Calculated properties

The band of the symmetric C-H stretch of CH3 bonded to Al (one mode per cell) at the reacting site after the step O-SiMe3* + AlMe2(OiPr) → O-AlMe(OiPr)* + SiMe4 (earlier: SiMe3(NMe2) binds at O-H and loses NMe2 as HNMe2) on hydroxylated α-cristobalite SiO$_{2}$(101) (single silanols, 4.9 OH/nm²) (A$_{cell}$ = 1.6 nm²) was studied in rev-vdW-DF2 (remark: the product may have lower forms), where its mean length of the stretching bonds equals 1.104 Å.